When Pb2Mg6Se4Te3S (space group Fmm2) (-3% biaxial strain in the (001) plane) is calculated with hybrid DFT (HSE06), the maximum first-shell Te–neighbour separation r_max is 3.051 Å and the out-of-plane strain normal to (001) is 3.825 %.
When HfZrSTeSe2 (space group Pm) (-0.75% biaxial strain in the (100) plane) is calculated with r2SCAN+D3(BJ), the maximum first-shell Te–neighbour separation r_max is 2.897 Å and the out-of-plane strain normal to (100) is 0.383 %.